Crystal, Functional, B_0 [GPa], expt.
gamma-nickel(II) orthosilicate, B3LYP, 209, bulk modulus = 223 GPa (spinel)